Simulation summary

Task: estimate the DFT-r2SCAN result for TiSn4S9Se (P3m1).
Answer: CBM effective mass 0.83 m_e

Q: What does DFT-r2SCAN give for Mg$_6$S$_4$SeTe (P3m1)?
A: The CBM effective mass is 0.26 m_e.

Q: What does DFT-PBEsol give for SiO$_2$ (Ima2) (+0.75% biaxial strain parallel to (100))?
A: The CBM effective mass is 0.61 m_e.
When SiO2 (amorphous) is measured, the electron mass is 0.5 m_e (film, tunnelling effective mass, thermally grown thin oxide, Fowler-Nordheim tunnelling).

Q: What does r²SCAN+rVV10 give for ZnSn3O4 (P4mm) (at 2 GPa) (remark: doubtful)?
A: The CBM effective mass is 0.46 m_e.

Task: estimate the DFT (LDA) result for ZnIn$_2$SiO$_6$ (I4/m).
Answer: CBM effective mass 0.30 m_e

Task: estimate the DFT-PBE result for ScZnAlO$_4$ (R3m) (-0.75% biaxial strain parallel to (0001)).
Answer: CBM effective mass 0.42 m_e

Q: What does DFT-PBE give for ordered inverse spinel Mg$_2$TiO$_4$ (-4.5% biaxial strain parallel to (001))?
A: The CBM effective mass is 2.77 m_e.

Task: estimate the DFT-PBE result for La$_4$Y$_2$O$_9$ (R3) (-1% biaxial strain parallel to (0001)).
Answer: CBM effective mass 1.20 m_e

Task: estimate the RPBE result for Mg$_3$Y$_2$As$_4$ (P$\bar{4}$3m).
Answer: CBM effective mass 0.46 m_e

Task: estimate the vdW-DF2 result for Cd$_5$S$_3$Se$_2$ (R3m) (under an applied pressure of 4 GPa).
Answer: CBM effective mass 0.07 m_e

Q: What does rev-vdW-DF2 give for Hf3SSe5 (R3) (+0.5% biaxial strain in the (0001) plane)?
A: The CBM effective mass is 0.47 m_e.

Q: What does rev-vdW-DF2 give for Sn$_3$SO$_6$ (Cmcm)?
A: The CBM effective mass is 0.75 m_e.